Q: What does r²SCAN+rVV10 give for an N atom (bonded to 2 C and Hf; one of 2 alike) of intact adsorbed Hf(NEtMe)4 on bare (111)-oriented iridium surface (areal coverage of 0.63 per square nanometer)?
A: The shortest bond length N-C is 1.45 Å, the longest bond length N-C is 1.46 Å, the bond length N-Hf is 2.06 Å and the height above the adsorbate-free surface's top heavy atom is 3.8 Å.

Task: estimate the r²SCAN+rVV10 result for an N atom (in C6H18N3Sn; bonded to 2 C and Sn, and to In of the surface; one of 2 alike) of the adsorbed product of the step O-H* + Sn(NMe2)4 → O-Sn(NMe2)3* + HNMe2 on hydroxylated (111)-oriented slab of bixbyite In2O3 with 3.4 bridged OH groups per nm² (areal coverage of 0.56 per square nanometer) (remark: the product may have lower forms).
Answer: shortest bond length N-C 1.47 Å, longest bond length N-C 1.48 Å, bond length N-Sn 2.10 Å, bond length N-In (to the surface) 2.40 Å and height above the adsorbate-free surface's top heavy atom 1.3 Å